Compound	Space group	System	Method	Remark	Result
the reaction SiH4* → SiH3* + H* on Mo(110) precovered with 6.2 I per nm²	-	1.12 nm² cell	rev-vdW-DF2	the saddle is mainly another motion than the bond's breaking	stretched Si-H bond length in the TS geometry (bond breaking) 1.55 Å; ν_imag of the transition state (magnitude, slab frozen) 53 cm⁻¹; transition-state net Bader charge of the adsorbate -0.09 e; change in forward activation energy on including zero-point energy -0.04 eV
wurtzite gallium(III) nitride	-	substitutional iridium impurity at the gallium site (Ir_Ga), charge +2, atom: N with 1 Ir at 1.93 Å and 3 Ga at 2.02 Å, 1.9 Å from the defect	r²SCAN ΔSCF	such values missed their lab check; less sure, as charge may have moved towards the hole	change in nitrogen 1s binding energy from its perfect-crystal value 1.72 eV; ΔE_B(N 1s) due to final-state effects (vs. the pristine host) -0.46 eV
non-crystalline In–Ga–Zn oxide with [In]:[Ga]:[Zn] = 2:1:2	-	O atom (bonded to 2 In, 1 Ga and 1 Zn; 2.68 Å from the defect) at interstitial H (charge -1; as a hydroxyl; nearest metals Zn at 2.4 Å, In at 2.5 Å, Zn at 2.7 Å, In at 2.9 Å and In at 3.0 Å)	r2SCAN	such values missed their lab check; a learned potential made the glass; it may ionize in a larger cell; metals trap two of the electrons, and in HSE06 such forms are almost never as stable as charge +1	NQCC C_Q for ¹⁷O 1.75 MHz; asymmetry parameter of the nuclear quadrupole interaction 0.67
Re/1T-TiS₂ monolayer with one upper-face S monovacancy (one Re atom, no substrate)	-	saddle-point geometry for through-sheet diffusion	r²SCAN+rVV10	-	distortion energy of the sheet 4.00 eV
hydrolytic Si–N scission mediated by aqueous H₃PO₄ in a Si(NH₂)₃-NHSiH₃ cluster representing silicon nitride	-	1 M etchant, 3 more waters treated explicitly, associative channel	B3LYP-D4/C-PCM	this method missed its lab check; probably overstates the barrier, as another protonated group would leave first; a lower path may exist; ωB97M-V's Si-N barriers are far below those from measured etch rates	increase in Gibbs energy at 25 °C across the pair of points setting the barrier in ωB97M-V 33.3 kJ mol⁻¹
polar orthorhombic (Pca21) HfO₂ with Sc on 3.12% of the cation sites and V on 3.12% of the cation sites	-	σ = 0, one Hf₃₀ScVO₆₄ SQS supercell, coherent polarization reversal with polar/spacer layer exchange	r²SCAN+rVV10	not checked against measurements	energy of the switched state relative to the initial state, with the dopant sites unchanged -0.8 meV per formula unit; spontaneous polarization P_s (half the switched charge along c) 50.4 μC cm⁻²
vacant Al site near the interface of Si₃N₄ on both polar faces of Al₀.₂₅Ga₀.₇₅N	-	depth 3.2 Å into Al₀.₂₅Ga₀.₇₅N from interface 1 (metal-face Al₀.₂₅Ga₀.₇₅N(0001)/Si₃N₄ interface), bonded to 4 N	HSE06	one site in one model; the defect moves or rebonds away from this site; this method missed its lab check	effective correlation energy U_eff at charge state -1 0.40 eV
monoclinic HfO2	P21/c	Lu on Hf's site next to S on O's site, charge -1, on the O site with 3 Hf at 2.04 to 2.14 Å, atom: S with 4 Hf at 2.37 to 3.16 Å, 1 Lu at 2.63 Å and 8 O at 2.66 to 3.00 Å, part of the defect	r2SCAN	-	S Bader charge q (ground state) -1.16 e